With r2SCAN+rVV10, we obtain for the band of the O-H stretch of weakly hydrogen-bonded OH bonded to Si and Zr (one mode per cell) at the reacting site after the step Zr-O-H* + HfCl4 → Zr-O-HfCl3* + HCl (earlier: ZrCl4 binds at O-H and loses Cl as HCl, then H2O replaces the grafted group's Cl with OH, releasing HCl (three times)) on α-cristobalite SiO2(101) with 4.9 single silanols per nm² (1.6 nm² cell) (remark: the product may have lower forms) an average length of the stretching bonds of 0.977 Å, a Cartesian harmonic force constant k coupling the two atoms along their bond of 43.5 eV/Å² and a H···O H-bond distance of 2.31 Å.